DFT results

D022 Al3Ti(112) with one adsorbed N atom per cell, in-plane cell area 110 Å² | r²SCAN | d(Al–N), mean over bonds between added atoms and substrate: 1.87 Å | d(Ti–N), mean over bonds between added atoms and substrate: 1.83 Å
Al-terminated θ-CuAl2(110) with 8.0 N atoms per nm², deposited at random and annealed, mean of 2 samples, cut with its top layer 1.35 Å above the next (Al) layer, termination variant 1, 163 Å² surface cell | r²SCAN | d(Al–N), mean over bonds between added atoms and substrate: 1.89 Å | d(Cu–N), mean over bonds between added atoms and substrate: 2.20 Å